When an In atom (bonded to 5 O; 3.75 Å from the defect) at an O vacancy holding one H (charge +1; as H on metal; the missing O was bonded to 1 In and 3 Zn; nearest metals Zn at 1.9 Å, Zn at 2.3 Å, In at 2.6 Å, Zn at 2.9 Å and Ga at 3.2 Å) in amorphous InGaZnO4 generated with a cooling rate of 270 K/ps is calculated with r2SCAN (remark: not checked against measurements; a learned potential made the glass; includes a lasting rearrangement of the glass; without the cell's charged background, about 0.2 eV higher per unit of positive charge; with the core hole its sign may differ), the In 1s binding energy shift in the initial-state approximation, relative to the In mean in the pristine film is 0.15 eV and the In 1s BE shift (initial state only, same atom, defective minus pristine) is -0.42 eV.